Within PBE0-D3(BJ)/SMD//B3LYP-D4 with 12 explicit outer waters, the aqueous reaction [Sc(H2O)7]3+ + C10H12N2O84- ⇄ [Sc(C10H12N2O8)(H2O)]- + 6 H2O (ligand, in any protonation state: ethylenediaminetetraacetate) (remark: the same calculation in ωB97M-V/SMD missed its lab check; the method's mean absolute error on like measurements is 3.3 log units; a structure keeps a stray imaginary mode) is found to have a log10 of the binding constant at 25 °C of 45.2.

a single Al adatom at a B step (with a triangular microfacet) of Zn(0001) was studied in PBEsol (remark: the same calculation in r2SCAN+rVV10 missed its lab check on barriers; the adatom is metastable, as it's lower once it enters or rearranges the surface), where its hopping barrier along the step's foot equals 0.199 eV and its barrier for descending the step by a hop, from its upper edge equals 0.500 eV.